| formula | symmetry | system | method | remark | theoretical bandgap [eV] |
|---|---|---|---|---|---|
| LaPdGe2 | Cmcm | (001) surface, 4.4 Å film | PBEsol+DMFT | - | 0.00 |
| La₃Pt₂Cu₄ | - | film, in (001) orientation,, thickness ≈ 8 Å, indexed as {10-11} in the underlying hexagonal cell, Au substituted for the outermost Cu | HSE06 hybrid DFT | - | 0.00 |
| Zr₂BTe (11-20) surface | P6₃/mmc, No. 194 | slab thickness = 9.0 Å | BEEF-vdW | - | 0.00 |
| CaCoF₄ | I4₁/a, No. 88 | - | HISS | - | 7.04 |
| CuGeAsS | R3m | - | r2SCAN-L | - | 0.00 |
| In2GaAs3 | C2221 | (110) surface, 5.7 Å film | HSE06 hybrid DFT | - | 0.85 |
| Ti₂MoGe₆ (001) surface | C222, No. 21 | slab thickness = 6.7 Å | HSE12 | - | 0.00 |
| Ba₄Bi₂O (100) surface | I4mm, No. 107 | slab thickness = 5.2 Å | HISS | doubtful: the cells may differ in a second way, such as a distortion that only some of them made, so their differences needn't come from the stated change | 1.00 |
| RbAlSe₂ | Ama2, No. 40 | - | DFT (PBEsol) | - | 2.57 |
| TiWB₂ | Pmc2₁, No. 26 | - | HSE06 hybrid DFT | - | 0.00 |
| MgCdHg₃Te₅ | Imm2, No. 44 | - | HSE06 hybrid DFT | - | 0.78 |
| Y₅SbBi₄ (100) surface | Immm, No. 71 | slab thickness = 4.4 Å | HSE06 hybrid DFT | - | 1.04 |